ScRuGa (space group Imma) / r²SCAN / mean atomic volume 16.4 Å³ per atom
Cs$_{2}$HgTe (space group Fm$\bar{3}$m) / r²SCAN / formation energy from the elements -0.93 eV atom⁻¹
SrRhSi (space group P4/nmm) / HSE06 / mean atomic volume 24.4 Å³ per atom
NiAl$_{2}$ (space group P2$_{1}$/m) / r²SCAN / bulk resistivity at room temperature 21.3 μΩ-cm
GeSi3 (space group P-4m2), +1.5% biaxial strain in the (001) plane / WC / strain energy per atom 4.473 meV atom⁻¹ / avg. in-plane stress (+ = tension) 2.280 GPa
GeSSe (space group P2$_{1}$/m) / rev-vdW-DF2 / formation energy from the elements -0.22 eV atom⁻¹
CaPtWO6 (space group P312) / HISS / computed minimum direct band gap 4.391 eV
Nb$_{2}$VMn$_{3}$Al$_{6}$ (space group Imm2) / r²SCAN / highest zone-center phonon frequency of the computed cell 426.4 1/cm / enthalpy of mixing ΔH$_{mix}$ from the F$\bar{4}$3m end members VMnAl$_{2}$ and NbMnAl$_{2}$ 1.891 meV atom⁻¹
Mg$_{2}$ZnCd$_{2}$S$_{5}$ (space group Imm2) / LDA (remark: doubtful: it includes the strain energy of another functional's geometry) / enthalpy of mixing ΔH$_{mix}$ from the Imm2 end members Mg$_{2}$Zn$_{3}$S$_{5}$ and Mg$_{2}$Cd$_{3}$S$_{5}$ 1.702 meV atom⁻¹
TaZnAl2 (space group I-4m2) / LDA+SOC / mean atomic volume 15.0 Å³ per atom
SrPb$_{5}$Te$_{6}$ (space group C2/m), (010) biaxial strain, ε = +1.5% / r²SCAN (remark: without LO-TO splitting) / highest-frequency Γ mode without LO–TO splitting 121 1/cm
In$_{3}$Al$_{5}$P$_{6}$As$_{2}$ (space group R3m) / r2SCAN+rVV10 / computed band gap E$_{g}$ 1.00 eV
Be2CdHgTe4 (space group I-4) / r2SCAN0 / computed band gap E$_{g}$ 2.86 eV
Rh3Ag (space group Cmmm) / N12 / computed band gap E$_{g}$ 0.00 eV
EuTi$_{2}$Ir$_{2}$ (space group I4/mmm), constrained to the CaTi$_{2}$Ir$_{2}$ lattice / PET-OMat-S (machine-learned potential) / lowest zone-center optical phonon frequency (negative if imaginary) 89.26 1/cm
In$_{6}$Te$_{5}$S (space group Cm) / rVV10 / mean atomic volume 35.8 Å³ per atom
Al$_{2}$NP (space group R3m) / PBEsol (remark: without LO-TO splitting) / highest-frequency Γ mode without LO–TO splitting 700 1/cm
Ba$_{4}$BiP$_{3}$O$_{10}$ (space group P1) / PBEsol / Hill shear modulus 22.56 GPa / Young's modulus E in the Hill approximation 59.69 GPa / Voigt-Reuss-Hill Poisson ratio ν$_{VRH}$ 0.323 / aggregate compressional wave velocity V$_{P}$ 3.988 km s⁻¹ / polycrystalline transverse sound velocity 2.041 km s⁻¹ / Debye temperature from elastic wave velocities 263.6 K
YGaF$_{6}$ (space group Fm$\bar{3}$m) / r2SCAN+D3(BJ)-ATM / formation energy from the elements -3.66 eV atom⁻¹
ordered Ta$_{0.5}$Nb$_{0.5}$Ni$_{3}$ (space group Cmmm) / r²SCAN / aggregate compressional wave velocity V$_{P}$ 5.843 km s⁻¹ / polycrystalline transverse sound velocity 3.038 km s⁻¹ / Debye temperature from elastic wave velocities 441.6 K
Y2AuIn (space group P4/mmm) / PBEsol / bulk modulus B$_{0}$ 77 GPa
SnSi4C (space group Imm2), at 8 GPa / r²SCAN / lowest zone-center optical phonon frequency (negative if imaginary) 83.56 1/cm
ordered Cs$_{1.5}$K$_{0.5}$S (space group P$\bar{4}$m2) / PET-OMAD-S (machine-learned potential) / Hill shear modulus 3.49 GPa / Young's modulus E in the Hill approximation 9.84 GPa / single-crystal elastic constant C11 22.53 GPa / single-crystal elastic constant C12 18.02 GPa / single-crystal elastic constant C13 13.42 GPa / single-crystal elastic constant C33 28.42 GPa
Mg3Zn2Sn (space group P4/mmm) / HSE06 (remark: without LO-TO splitting) / highest-frequency Γ mode without LO–TO splitting 225 1/cm